{"compound": "IrAl3", "space_group": "P6_3/mmc", "system": "gap: HSE06", "method": "Meep, on r2SCAN", "mask's difference in best focus between two pitches [nm]": 5.3, "contrast of the mask's dense lines [%]": 94.0}
{"compound": "CuCd2InS4", "space_group": "Cm", "system": "(001) face", "method": "r2SCAN", "surface energy [J/m²]": 0.4}
{"compound": "Dy4AsS3", "space_group": "Pm-3m", "method": "anisotropic Eliashberg theory in r2SCAN", "superconducting temperature by anisotropic Eliashberg theory in r2SCAN, with any correction for spin-orbit coupling [K]": 1.2}
{"compound": "Rb2CdO2", "space_group": "Pbcn", "method": "DD-r2SCANH with spin-orbit coupling", "excess of the least direct gap over the band gap by DD-r2SCANH [eV]": 0.03}
{"compound": "Mn2Cr3O12", "space_group": "P2_1/c", "method": "r2SCAN+U", "bulk modulus [GPa]": 31}
{"compound": "ilmenite CdTiO3", "method": "HSE06", "lattice thermal conductivity along a at 300 K by the Boltzmann equation in HSE06 [W/(m K)]": 5.91, "lattice thermal conductivity along b at 300 K by the Boltzmann equation in HSE06 [W/(m K)]": 5.91, "lattice thermal conductivity along c at 300 K by the Boltzmann equation in HSE06 [W/(m K)]": 4.94, "free path beyond which half of the heat is carried at 300 K by the Boltzmann equation in HSE06 [nm]": 47.2, "mean lattice thermal conductivity with one isotope of each element at 300 K by the Boltzmann equation in HSE06 [W/(m K)]": 5.63, "share of the heat-carrying phonons' scattering that is by four-phonon collisions at 300 K by the Boltzmann equation in HSE06 [%]": 7.9}
{"compound": "LiTiO(AsO4)", "space_group": "Pnma", "system": "(001) surface", "method": "r2SCAN", "surface energy [J/m²]": 0.6}
{"compound": "Hg2GeS4", "space_group": "I-42m", "method": "r2SCAN", "lattice thermal conductivity in its best direction at 300 K by the Boltzmann equation in r2SCAN [W/(m K)]": 0.67}
{"compound": "Ti4ZnN2", "space_group": "Cmcm", "system": "(001) face", "method": "r2SCAN", "surface energy [J/m²]": 2.3}
{"compound": "Cu8Al", "space_group": "I4/mmm", "method": "r2SCAN", "net moment [μB per atom]": 0.0}
{"compound": "Sr4Zn", "space_group": "I4/mmm", "method": "r2SCAN", "shear modulus [GPa]": 10, "Young's modulus [GPa]": 24}
{"compound": "PdAg", "space_group": "Pm-3m", "system": "(211) face", "method": "r2SCAN", "work function [eV]": 4.8}
{"compound": "PbSb2Te4", "space_group": "R-3m", "method": "AMSET without the carriers' screening of phonons (r2SCAN's bands fitted to HSE06's, with spin-orbit coupling)", "Seebeck coefficient with 10¹⁹ holes per cm³ at 600 K by AMSET [μV/K]": 259, "rate at which polar phonons scatter holes in the pure crystal at 600 K [per ps]": 64.0}
{"compound": "Fe5GeB2", "space_group": "I4/mcm", "system": "(112) surface", "method": "r2SCAN+rVV10", "surface energy [J/m²]": 2.4}
{"compound": "MnP-type NiSi", "space_group": "Pnma", "method": "r2SCAN, quasi-harmonic to first order", "mean linear thermal expansion at 300 K by r2SCAN [10⁻⁶/K]": 9.5, "mean linear thermal expansion from 300 to 1000 K by r2SCAN [10⁻⁶/K]": 10.6, "mean Grüneisen parameter at 300 K by r2SCAN": 1.63, "thermal pressure coefficient at 300 K by r2SCAN [MPa/K]": 4.95, "measured": "NiSi (Pnma): linear thermal expansion coefficient = 12 10⁻⁶/K (approximate average for polycrystalline thin film)"}
{"compound": "Mg2ZnTe3", "space_group": "Imm2", "method": "r2SCAN+rVV10", "volume [Å³ per atom]": 32}
{"compound": "PtSbTe", "space_group": "P2_13", "system": "compare: mixture", "method": "RPBE against the same mixture relaxed again", "energy in RPBE above the mixture of its competing phases [meV per atom]": 53}
{"compound": "LiScS2", "space_group": "R-3m", "system": "element: Li", "method": "harmonic phonons in HSE06 (as a correction to r2SCAN's)", "lowest optical phonon at Γ (negative if imaginary) by HSE06 [cm⁻¹]": 177, "highest phonon at Γ without the LO shift by HSE06 [cm⁻¹]": 379, "lowest phonon among the waves that double the cell (negative if imaginary) by HSE06 [cm⁻¹]": 59, "most imaginary phonon (negative, or 0 if there is none) by HSE06 [cm⁻¹]": 0, "top of the phonon spectrum by HSE06 [cm⁻¹]": 406, "mean phonon frequency by HSE06 [cm⁻¹]": 226}
{"compound": "AgCuAl2Te4", "space_group": "I-4", "system": "(110) face", "method": "r2SCAN", "surface energy [J/m²]": 0.5}
{"compound": "BaCaO2", "space_group": "Pnma", "method": "DD-RSH-CAM with spin-orbit coupling", "calculated band gap [eV]": 5.7}
{"compound": "MgFeGe2O6", "space_group": "C2/c", "method": "r2SCAN+U", "density [g/cm³]": 4.76, "energy above competing phases [meV/atom]": -1}
{"compound": "Ca3GdTe4", "space_group": "Pmmm", "method": "HSE06", "calculated band gap [eV]": 0.0}
{"compound": "Y3Ir2In3", "space_group": "P-62m", "method": "r2SCAN, from the optical spectrum", "plasma energy of the free electrons [eV]": 3.88}
{"compound": "InS", "space_group": "P6_3/mmc", "method": "rev-vdW-DF2", "energy of formation [eV per atom]": -0.5, "measured": "InS (Pnnm): formation enthalpy = -33 kcal/mol (298 K)"}